When EuZnAlP2 (P2/m) is calculated with DFT-PBEsol (remark: doubtful: it includes the strain energy of another functional's geometry), the energy relative to the P21/m ordering is -4.100 meV per atom.